Calculated properties

gaseous Ta(SH)4⁻ (singlet, anion of: tetrakis(sulfanyl)tantalum) was studied in PBE0-D3(BJ)//ωB97X-D3(BJ) (remark: a ground state's spin is unsure), where its ΔE(singlet → triplet) excluding zero-point energy equals 0.07 eV.